Calculations on a neutral Ti vacancy defect in MnB2TiO6 (R-3, rhombohedral) (40-atom cell) with HSE06 hybrid DFT yield a computed energy gap between occupied and unoccupied states of 1.322 eV, a total spin moment ms of the cell of 16 Bohr magnetons and a maximum atom-resolved spin moment of 3.864 Bohr magnetons.
Calculations on neutral F at an interstitial site in Ga5AlAs3Sb3 (Cm, monoclinic) (36-atom cell) with DFT (PBEsol) yield a computed energy gap between occupied and unoccupied states of 0.000 eV.
Calculations on Sb on the Te site (site 1 of 2) in YSc2In3Te6 (C2/m, monoclinic) (1 in 18) with DFT (PBEsol) yield a computed energy gap between occupied and unoccupied states of 0.000 eV.
Calculations on Cl on the Se site in Cd2SnS2Se (P3m1, trigonal) (1 in 4) with optPBE-vdW yield a computed energy gap between occupied and unoccupied states of 0.000 eV.
Calculations on a neutral Hf vacancy defect (site 1 of 3) in Hf3TiS2Se6 (P3m1, trigonal) (48-atom cell) with HSE06+D3(BJ) (remark: doubtful: the moment doesn't fit the electron count, so bands are partly filled on this k-mesh) yield a computed energy gap between occupied and unoccupied states of 0.000 eV, a total spin moment ms of the cell of 1.498 Bohr magnetons and a maximum atom-resolved spin moment of 0.307 Bohr magnetons.
Calculations on Ru on the Ti site in anatase titania (I4_1/amd, tetragonal) (1 in 10) with B3LYP yield a computed energy gap between occupied and unoccupied states of 2.350 eV, a total spin moment ms of the cell of 2 Bohr magnetons and a maximum atom-resolved spin moment of 1.158 Bohr magnetons.
With DFT (PBEsol), we obtain for Cl on the Se site in Ag2HgSnS2Se2 (C2, monoclinic) (1 in 8) a computed energy gap between occupied and unoccupied states of 0.000 eV.
Calculations on Ti on the Y site (site 2 of 4) in Y6PdNi (Pmc2_1, orthorhombic) (1 in 24) with vdW-DF2 yield a computed energy gap between occupied and unoccupied states of 0.000 eV.
With DFT (PBEsol), we obtain for As substituting for N in La2PtN2 (I4/mmm) (1 in 10) a computed energy gap between occupied and unoccupied states of 0.000 eV.
With r2SCAN meta-GGA, we obtain for a neutral Ge antisite on the Se site (site 1 of 8) in SnGeSe2 (Cm, monoclinic) (48-atom cell) a computed energy gap between occupied and unoccupied states of 0.000 eV.
Calculations on As on the Se site (site 4 of 5) in HfSn4Se10 (C2/m, monoclinic) (1 in 20) with HSE06+D3(BJ) yield a computed energy gap between occupied and unoccupied states of 0.000 eV.
Calculations on Cr on the Ca site in CaGe2O5 (P-1, triclinic) (1 in 4) with HSE06 hybrid DFT yield a computed energy gap between occupied and unoccupied states of 2.426 eV, a total spin moment ms of the cell of 4 Bohr magnetons and a maximum atom-resolved spin moment of 3.339 Bohr magnetons.
Calculations on Rh on the Co site in Mn2CoAl (F-43m, cubic) (1 in 8) with r2SCAN+rVV10 yield a computed energy gap between occupied and unoccupied states of 0.000 eV.
Calculations on a neutral Cl vacancy defect in Hg3As2Cl2 (P-1, triclinic) (35-atom cell) with DD-r2SCANH yield a computed energy gap between occupied and unoccupied states of 1.226 eV, a total spin moment ms of the cell of 1 Bohr magnetons and a maximum atom-resolved spin moment of 0.373 Bohr magnetons.
Calculations on C on the N site (site 2 of 3) in wurtzite-derived Zn3MoN4 (1 in 16) with SCAN0 yield a computed energy gap between occupied and unoccupied states of 1.996 eV, a total spin moment ms of the cell of 1 Bohr magnetons and a maximum atom-resolved spin moment of 0.307 Bohr magnetons.
Calculations on a neutral Si vacancy defect in cubic barium disilicide (24-atom cell) with r2SCAN meta-GGA yield a computed energy gap between occupied and unoccupied states of 0.000 eV and a computed largest energy gap near the Fermi level of 0.201 eV. As measured, undoped BaSi2 (phase not stated) has a band gap of 1.3 eV (indirect, approximate).
Calculations on Te on the Cl site in trigonal Na3InCl6 (1 in 24) with HISS yield a computed energy gap between occupied and unoccupied states of 1.974 eV, a total spin moment ms of the cell of 1 Bohr magnetons and a maximum atom-resolved spin moment of 0.567 Bohr magnetons.
With DFT (PBEsol), we obtain for Sc substituting for Zr in AgFeZr2F11 (C2/m) (1 in 4) a computed energy gap between occupied and unoccupied states of 0.000 eV.
With HSE06 hybrid DFT, we obtain for Cl on the Te site (3-fold site) in a sheet of arsenic tritelluride (16.7% Cl) a computed energy gap between occupied and unoccupied states of 0.000 eV.
Calculations on Ir on the Co site (site 3 of 4) in Co8Ge3Si5 (R3, rhombohedral) (1 in 16) with rVV10 yield a computed energy gap between occupied and unoccupied states of 0.000 eV.
Calculations on Si on the Ga site in TlGaF6 (R-3, rhombohedral) (1 in 4) with HSE06 hybrid DFT yield a computed energy gap between occupied and unoccupied states of 0.000 eV.
Calculations on Sn on the In site (site 2 of 4) in In4Ga2AsSb5 (P3m1, trigonal) (1 in 12) with PBEsol+D3(BJ) yield a computed energy gap between occupied and unoccupied states of 0.000 eV.
Calculations on Pb on the Ga site (site 2 of 2) in 3R-gallium(II) selenide (1 in 14) with DFT-LDA yield a computed energy gap between occupied and unoccupied states of 0.000 eV.
With HISS, we obtain for a neutral I vacancy defect in Mg2VI6 (P-31m, trigonal) (27-atom cell) a computed energy gap between occupied and unoccupied states of 1.319 eV, a total spin moment ms of the cell of 10 Bohr magnetons and a maximum atom-resolved spin moment of 3.061 Bohr magnetons.